Crystal; Space group; Method; Average electron effective mass [m₀]
Sr₃ZnNb₂O₉ (strontium zinc niobate); P-3m1, No. 164; r2SCAN; 0.97
CdPd₂(PO₄)₂; Fddd, No. 70; r2SCAN; 0.95